{"compound": "PaScAgS₄", "space_group": "Imma", "method": "HSE06", "computed minimum direct energy gap [eV]": 1.53}
{"compound": "ZnTlCsF₄", "space_group": "P2₁/m", "method": "HSE06", "computed minimum direct energy gap [eV]": 4.75, "computed E_g^SOC [eV]": 4.50, "computed spin-orbit-corrected direct band-gap energy [eV]": 4.56}
{"compound": "Rh₃SeI₇", "space_group": "P3m1", "method": "r2SCAN+rVV10", "computed minimum direct energy gap [eV]": 0.83, "computed E_g^SOC [eV]": 0.62}
{"compound": "AlCu₂LaS₄", "space_group": "I222", "method": "HSE06", "computed minimum direct energy gap [eV]": 1.43, "computed E_g^SOC [eV]": 1.24}
{"compound": "C₁₀H₁₂Br₄CoN₂", "space_group": "P-1", "method": "HSE06", "computed minimum direct energy gap [eV]": 3.58}
{"compound": "C₂₂H₁₈N₄O₂S₂", "space_group": "P-1", "method": "HSE06", "computed minimum direct energy gap [eV]": 2.78, "computed E_g^SOC [eV]": 2.77}
{"compound": "Os₂KCs₃O₈", "space_group": "P-3m1", "method": "HSE06", "computed minimum direct energy gap [eV]": 2.53}
{"compound": "gillespite II (FeBaSi₄O₁₀)", "method": "HSE06", "computed minimum direct energy gap [eV]": 4.32}
{"compound": "BaHgSe₂O₆", "space_group": "R-3", "method": "HSE06", "computed minimum direct energy gap [eV]": 4.12, "computed E_g^SOC [eV]": 3.87, "computed spin-orbit-corrected direct band-gap energy [eV]": 4.12}
{"compound": "OsU₃Cs₂O₁₂", "space_group": "R-3m", "method": "HSE06", "computed minimum direct energy gap [eV]": 1.73}
{"compound": "Fr₂SCl₆", "space_group": "Fm-3m", "method": "HSE06", "computed minimum direct energy gap [eV]": 3.21, "computed E_g^SOC [eV]": 3.03, "computed spin-orbit-corrected direct band-gap energy [eV]": 3.20}
{"compound": "BaMnP₂O₈", "space_group": "P-3", "method": "HSE06", "computed minimum direct energy gap [eV]": 3.72}